Formula & Case & Functional & Remark & Result \\
\hline
the transition state for diffusion of C into the Ni/Si-terminated NiSi(111) surface & axes b < a < c, 1.3 C atoms/nm², between its most stable site up to 2.15 Å deep and that 2.15 to 4.3 Å deep & rev-vdW-DF2 & - & C height above the topmost atoms of the clean surface -2.45 Å; r(C–nearest Si) 1.85 Å; r(C–nearest Ni) 1.90 Å; QTAIM charge of C -1.67 e \\
Si-terminated ZrSi2(021) with one Zr atom 4.6 Å below the surface replaced by C & axes c < a < b, C relaxes off the site & rev-vdW-DF2 & - & C height above the topmost atoms of the clean surface -2.92 Å; C off-centering distance 1.85 Å; r(C–nearest Si) 1.85 Å; r(C–nearest Zr) 2.24 Å; QTAIM charge of C -2.28 e; maximal displacement magnitude among host atoms 0.33 Å \\
C-doped Ru(10-10) (one substitutional C in the topmost layer) & C shifts off the site during geometry optimization & rev-vdW-DF2 & - & C height above the topmost atoms of the clean surface -0.72 Å; C off-centering distance 0.89 Å; r(C–nearest Ru) 2.05 Å; QTAIM charge of C -0.68 e; maximal displacement magnitude among host atoms 0.10 Å \\
interstitial C in the subsurface of Si-terminated TaSi2(10-12) & 1.0 × 10¹⁴ C atoms/cm², most stable position down to a depth of 2.15 Å & rev-vdW-DF2 & - & C height above the topmost atoms of the clean surface -0.76 Å; r(C–nearest Si) 1.81 Å; QTAIM charge of C -2.25 e \\
one C atom filling a single Co vacancy 2.1 Å beneath the Al/Co-terminated (110) facet of CoAl & C shifts off the site during geometry optimization & rev-vdW-DF2 & - & C height above the topmost atoms of the clean surface -0.83 Å; C off-centering distance 2.19 Å; r(C–nearest Co) 1.81 Å; r(C–nearest Al) 1.98 Å; QTAIM charge of C -1.49 e; maximal displacement magnitude among host atoms 0.85 Å \\
atomic carbon adsorbed on the Al–Rh-terminated (110) surface of RhAl & 1.3 C atoms per nm², energetically preferred site & rev-vdW-DF2 & - & C height above the topmost atoms of the clean surface 1.03 Å; r(C–nearest Rh) 1.86 Å; QTAIM charge of C -0.69 e \\
Si-terminated NbSi2(10-12) with one Nb atom 4.1 Å below the surface replaced by C & C shifts off the site during geometry optimization & rev-vdW-DF2 & - & C height above the topmost atoms of the clean surface -2.93 Å; C off-centering distance 1.55 Å; r(C–nearest Si) 1.84 Å; r(C–nearest Nb) 2.12 Å; QTAIM charge of C -1.92 e; maximal displacement magnitude among host atoms 0.34 Å \\
C in place of one Sc atom 2.6 Å below the Al/Sc-terminated Al3Sc(111) surface & C relaxes off the site & rev-vdW-DF2 & - & C height above the topmost atoms of the clean surface -1.34 Å; C off-centering distance 2.07 Å; r(C–nearest Al) 2.00 Å; r(C–nearest Sc) 2.12 Å; QTAIM charge of C -2.87 e; maximal displacement magnitude among host atoms 0.35 Å \\
one C atom filling a single Ti vacancy 1.1 Å beneath the Si/Ti-terminated (0001) facet of Ti5Si3 & C shifts off the site during geometry optimization & rev-vdW-DF2 & - & C height above the topmost atoms of the clean surface -1.41 Å; C off-centering distance 1.19 Å; r(C–nearest Si) 1.97 Å; r(C–nearest Ti) 2.15 Å; QTAIM charge of C -2.23 e; maximal displacement magnitude among host atoms 0.80 Å \\
subsurface carbon occupying an interstitial position in Al-terminated theta-CuAl2(001) & 1.4 × 10¹⁴ C atoms/cm², most stable position down to a depth of 2.15 Å & rev-vdW-DF2 & - & C height above the topmost atoms of the clean surface -1.26 Å; r(C–nearest Al) 1.97 Å; r(C–nearest Cu) 2.16 Å; QTAIM charge of C -2.85 e \\
C in place of one Ti atom 1.3 Å below the Si-terminated C49-TiSi2(021) surface & axes a < c < b, C relaxes off the site & rev-vdW-DF2 & the real surface would probably be partly covered by its own adatoms & C height above the topmost atoms of the clean surface 0.21 Å; C off-centering distance 2.19 Å; r(C–nearest Si) 1.77 Å; r(C–nearest Ti) 2.09 Å; QTAIM charge of C -1.97 e; maximal displacement magnitude among host atoms 0.24 Å \\